| formula | space group | theory | density of states within about 0.2 eV of the Fermi energy [states/eV per atom] |
|---|---|---|---|
| tetragonal Al₂Pt₂Ba | I4/mmm | r2SCAN-L | 0.443 |